Calculated properties

MnFe2Ni (P4/mmm), +2% uniaxial strain along [001], other dimensions held
functional: MEAM (force field)
elastic strain energy: 2.783 meV/atom
uniaxial stress (tension positive): 3.727 GPa

Ga$_5$In$_3$N$_4$As$_4$ (P3m1), uniaxially strained by +1.5% along [1-100], zero transverse strain
functional: PET-MAD-S 1.6 (machine-learned potential)
elastic strain energy: 1.490 meV/atom
uniaxial stress (tension positive): 1.708 GPa

lanthanum oxide La$_2$O$_3$ (P6/mmm), +2% biaxial strain in (0001), no Poisson relaxation
functional: MACE-MPA-0 (machine-learned potential)
elastic strain energy: 10.20 meV/atom
mean in-plane normal stress in the tension-positive convention: 3.441 GPa

4H-ZnS, (0001) biaxial strain, ε = -1.6%
functional: GGA-PBEsol
elastic strain energy: 5.283 meV/atom
mean in-plane normal stress in the tension-positive convention: -2.627 GPa